Simulation summary

Calculations on BeMg3S3Se (space group R3m) with PBEsol yield a hole mass (harmonic mean over directions) of 0.592 m_e.